Simulation summary

trigonal Cs2SnF6 (P-3m1)
functional: DFT-r2SCAN
zz component of the F electric-field-gradient tensor in its principal axis system: 10.9 ×10²¹ V/m²
EFG asymmetry (F): 0.07

orthorhombic Sr2PtAg (Amm2)
functional: DFT-r2SCAN
zz component of the Ag electric-field-gradient tensor in its principal axis system: 7.75 ×10²¹ V/m²
EFG asymmetry (Ag): 0.78

trigonal KCdPaCl6 (P-31c)
functional: r2SCAN+rVV10
zz component of the Cl electric-field-gradient tensor in its principal axis system: 5.54 ×10²¹ V/m²
EFG asymmetry (Cl): 0.56
Cl NQCC (absolute value): 10.9 MHz
Cl NQR frequency ν_NQR (highest line): 5.74 MHz

ZrTaCr4 (F-43m)
functional: DFT-r2SCAN
zz component of the Zr electric-field-gradient tensor in its principal axis system: 0.00 ×10²¹ V/m²
zz component of the Ta electric-field-gradient tensor in its principal axis system: 0.00 ×10²¹ V/m²
zz component of the Cr electric-field-gradient tensor in its principal axis system: -1.25 ×10²¹ V/m²
EFG asymmetry (Cr): 0.00
Cr NQCC (absolute value): 4.55 MHz
Cr NQR frequency ν_NQR (highest line): 2.27 MHz

tetragonal LaCoIn5 (P4/mmm)
functional: DFT-r2SCAN
zz component of the La electric-field-gradient tensor in its principal axis system: 1.55 ×10²¹ V/m²
EFG asymmetry (La): 0.00
La NQCC (absolute value): 7.74 MHz
La NQR frequency ν_NQR (highest line): 1.66 MHz
zz component of the Co electric-field-gradient tensor in its principal axis system: -0.51 ×10²¹ V/m²
EFG asymmetry (Co): 0.00

CsTlGa2Br8 (R-3)
functional: r2SCAN+rVV10
zz component of the Cs electric-field-gradient tensor in its principal axis system: -3.57 ×10²¹ V/m²
EFG asymmetry (Cs): 0.00
Cs NQCC (absolute value): 0.296 MHz
Cs NQR frequency ν_NQR (highest line): 0.063 MHz
zz component of the Tl electric-field-gradient tensor in its principal axis system: -0.028 ×10²¹ V/m²
EFG asymmetry (Tl): 0.00

Na2YOsO6 (P21/c)
functional: DFT-r2SCAN
zz component of the Na electric-field-gradient tensor in its principal axis system: -0.65 ×10²¹ V/m²
EFG asymmetry (Na): 0.20
Na NQCC (absolute value): 1.64 MHz
Na NQR frequency ν_NQR (highest line): 0.823 MHz
zz component of the Y electric-field-gradient tensor in its principal axis system: 2.11 ×10²¹ V/m²
EFG asymmetry (Y): 0.42

orthorhombic Ti4TaCo (Cmmm)
functional: DFT-r2SCAN
zz component of the Ta electric-field-gradient tensor in its principal axis system: 8.64 ×10²¹ V/m²
EFG asymmetry (Ta): 0.02
Ta NQCC (absolute value): 662 MHz
Ta NQR frequency ν_NQR (highest line): 142 MHz
zz component of the Co electric-field-gradient tensor in its principal axis system: 3.07 ×10²¹ V/m²
EFG asymmetry (Co): 0.79

C15H10N2OS (P-1)
functional: r2SCAN+rVV10
zz component of the O electric-field-gradient tensor in its principal axis system: 17.2 ×10²¹ V/m²
EFG asymmetry (O): 0.66
O NQCC (absolute value): 10.6 MHz
O NQR frequency ν_NQR (highest line): 2.98 MHz
zz component of the S electric-field-gradient tensor in its principal axis system: 16.5 ×10²¹ V/m²
EFG asymmetry (S): 0.64

Ta2V2C3 (C2/m)
functional: DFT-r2SCAN
zz component of the Ta electric-field-gradient tensor in its principal axis system: 16.3 ×10²¹ V/m²
EFG asymmetry (Ta): 0.17
Ta NQCC (absolute value): 1248 MHz
Ta NQR frequency ν_NQR (highest line): 267 MHz
zz component of the V electric-field-gradient tensor in its principal axis system: -6.19 ×10²¹ V/m²
EFG asymmetry (V): 0.28

cubic Sr6In2ON (Fm-3m)
functional: r2SCAN+rVV10
zz component of the Sr electric-field-gradient tensor in its principal axis system: -12.7 ×10²¹ V/m²
EFG asymmetry (Sr): 0.03
Sr NQCC (absolute value): 93.9 MHz
Sr NQR frequency ν_NQR (highest line): 15.6 MHz
zz component of the In electric-field-gradient tensor in its principal axis system: 1.35 ×10²¹ V/m²
EFG asymmetry (In): 0.00

rhombohedral Sc5Ti3N8 (R-3m)
functional: DFT-r2SCAN
zz component of the Ti electric-field-gradient tensor in its principal axis system: 0.49 ×10²¹ V/m²
EFG asymmetry (Ti): 0.44
Ti NQCC (absolute value): 2.91 MHz
Ti NQR frequency ν_NQR (highest line): 0.611 MHz

tetragonal Ca2Rh3CuGe4 (P-4m2)
functional: DFT-r2SCAN
zz component of the Ca electric-field-gradient tensor in its principal axis system: 1.20 ×10²¹ V/m²
EFG asymmetry (Ca): 0.36
Ca NQCC (absolute value): 1.18 MHz
Ca NQR frequency ν_NQR (highest line): 0.249 MHz
zz component of the Cu electric-field-gradient tensor in its principal axis system: 3.12 ×10²¹ V/m²
EFG asymmetry (Cu): 0.00

orthorhombic Gd2CuSi3 (Fmmm)
functional: DFT-r2SCAN
zz component of the Cu electric-field-gradient tensor in its principal axis system: 0.40 ×10²¹ V/m²
EFG asymmetry (Cu): 0.10
Cu NQCC (absolute value): 2.12 MHz
Cu NQR frequency ν_NQR (highest line): 1.06 MHz

hexagonal ordered Ba0.5Sr0.5In2 (P-6m2)
functional: DFT-r2SCAN
zz component of the Ba electric-field-gradient tensor in its principal axis system: 2.32 ×10²¹ V/m²
EFG asymmetry (Ba): 0.00
Ba NQCC (absolute value): 13.2 MHz
Ba NQR frequency ν_NQR (highest line): 6.62 MHz
zz component of the Sr electric-field-gradient tensor in its principal axis system: 0.59 ×10²¹ V/m²
EFG asymmetry (Sr): 0.00

BaBi2CuS4 (Cmcm)
functional: r2SCAN+rVV10
zz component of the Ba electric-field-gradient tensor in its principal axis system: -5.89 ×10²¹ V/m²
EFG asymmetry (Ba): 0.41
Ba NQCC (absolute value): 33.6 MHz
Ba NQR frequency ν_NQR (highest line): 17.3 MHz
zz component of the Bi electric-field-gradient tensor in its principal axis system: -47.0 ×10²¹ V/m²
EFG asymmetry (Bi): 0.08

orthorhombic Pd8Cu2S (Immm)
functional: DFT-r2SCAN
zz component of the Cu electric-field-gradient tensor in its principal axis system: -0.49 ×10²¹ V/m²
EFG asymmetry (Cu): 0.83
Cu NQCC (absolute value): 2.58 MHz
Cu NQR frequency ν_NQR (highest line): 1.43 MHz
zz component of the S electric-field-gradient tensor in its principal axis system: 3.11 ×10²¹ V/m²
EFG asymmetry (S): 0.43

rhombohedral K2Cd(CO3)2 (R-3m)
functional: DFT-r2SCAN
zz component of the K electric-field-gradient tensor in its principal axis system: 2.23 ×10²¹ V/m²
EFG asymmetry (K): 0.00
K NQCC (absolute value): 3.25 MHz
K NQR frequency ν_NQR (highest line): 1.63 MHz
zz component of the Cd electric-field-gradient tensor in its principal axis system: 0.69 ×10²¹ V/m²
EFG asymmetry (Cd): 0.00

tetragonal LaTeS (P4/nmm)
functional: r2SCAN+rVV10
zz component of the La electric-field-gradient tensor in its principal axis system: -6.08 ×10²¹ V/m²
EFG asymmetry (La): 0.00
La NQCC (absolute value): 30.3 MHz
La NQR frequency ν_NQR (highest line): 6.49 MHz
zz component of the Te electric-field-gradient tensor in its principal axis system: -31.9 ×10²¹ V/m²
EFG asymmetry (Te): 0.00

monoclinic Sr2PtInO6 (P21/c)
functional: DFT-r2SCAN
zz component of the Sr electric-field-gradient tensor in its principal axis system: -4.74 ×10²¹ V/m²
EFG asymmetry (Sr): 0.57
Sr NQCC (absolute value): 34.9 MHz
Sr NQR frequency ν_NQR (highest line): 5.67 MHz
zz component of the In electric-field-gradient tensor in its principal axis system: 0.84 ×10²¹ V/m²
EFG asymmetry (In): 0.84

orthorhombic Fe2Pd8Au (Immm)
functional: DFT-r2SCAN
zz component of the Fe electric-field-gradient tensor in its principal axis system: -1.97 ×10²¹ V/m²
EFG asymmetry (Fe): 0.47

monoclinic LiVO3 (C2/c)
functional: DFT-r2SCAN
zz component of the V electric-field-gradient tensor in its principal axis system: -3.24 ×10²¹ V/m²
EFG asymmetry (V): 0.80
V NQCC (absolute value): 4.07 MHz
V NQR frequency ν_NQR (highest line): 0.813 MHz

C13H12Br2N4OZn (P-1)
functional: r2SCAN+rVV10
zz component of the Zn electric-field-gradient tensor in its principal axis system: -4.08 ×10²¹ V/m²
EFG asymmetry (Zn): 0.53
Zn NQCC (absolute value): 12.0 MHz
Zn NQR frequency ν_NQR (highest line): 3.44 MHz
zz component of the O electric-field-gradient tensor in its principal axis system: -11.2 ×10²¹ V/m²
EFG asymmetry (O): 0.78

tetragonal NaBiWMoO8 (I-4)
functional: DFT-r2SCAN
zz component of the Na electric-field-gradient tensor in its principal axis system: -0.28 ×10²¹ V/m²
EFG asymmetry (Na): 0.00
Na NQCC (absolute value): 0.716 MHz
Na NQR frequency ν_NQR (highest line): 0.358 MHz
zz component of the Bi electric-field-gradient tensor in its principal axis system: -2.29 ×10²¹ V/m²
EFG asymmetry (Bi): 0.00